{"compound": "CsH4F5", "space_group": "Fdd2", "method": "r²SCAN", "magnetic moment [μ_B/atom]": 0.00}